| formula | space group | case | method | atomic volume [A^3/atom] |
|---|---|---|---|---|
| WSiO4 | F-43m, no. 216 | at 1.5 GPa | MACE-MPA-0 (machine-learned potential) | 23.2 |